Simulation summary

Calculations on the initial uptake of AlCl3 after the inhibitor (dimethylamino)trimethylsilane (100 Pa; a layer with a one-molecule gap in each cell wherever it stays) on pair of bare W(110) and, as its reference, amorphous SiO2 with 4.1 OH/nm² (precursor pressure of 10 Pa) with transition-state theory on optB88-vdW//r2SCAN+rVV10 (no better than guessing on published processes) (remark: r2SCAN+rVV10 missed its lab check on sticking probabilities; first steps on ideal surfaces, not a film's selectivity; one patch of a glass that a learned potential made; the reference surface relaxed to a lower form; the slab has a lower form; this approach missed its lab check on selectivity; uptake on SiO2 may be too high; uptake on W(110) may be too high) yield a lg of the substrate-to-substrate uptake rate ratio, W(110) divided by SiO2, T = 150 °C of 0.0 and a lg of the substrate-to-substrate uptake rate ratio, W(110) divided by SiO2, T = 250 °C of 0.0.